DFT results

Within r2SCAN meta-GGA, a W-for-Ta substitution (WTa) (3-fold site) in N<sub>2</sub>NbTa (space group P-6) (11.1% W-doped) is found to have an average DOS within approximately ±0.4 eV of the Fermi level of 0.150 states/eV per atom.
Within r2SCAN meta-GGA, AsIn<sub>5</sub>Sb<sub>4</sub>(100) (space group I-4m2) (7.0 Å thick layer) (remark: doubtful: it includes the strain energy of another functional's geometry) is found to have a surface formation energy of 0.48 J m⁻².
Within DFT (PBEsol), Ca<sub>2</sub>MgPdZn (space group Imm2) is found to have a volume of 23.2 Å³/atom.
Within DFT (PBEsol), GeN<sub>2</sub>OSi (space group Cc) is found to have a minimum distance between any two atoms of 1.632 Å.